Calculated properties

Compound, System, Theory, Remark, +6/+5 CTL referenced to the VBM of amorphous ZrO2 [eV]
"V_O with 2 N substituting for 2 adjacent O, near the amorphous ZrO2/amorphous Al2O3 interface", "depth in a-Al2O3 = 0.1 Å, relative to interface 1", HISS, one site in one model; a metastable level in HSE06; involves a charge at which two N have bonded as N2 or its anion; a nearby site is lower; a lower state of another sort isn't counted; includes a wider rearrangement of the stack; an unsure charge correction; the same calculation in HSE06 missed its lab check, 2.79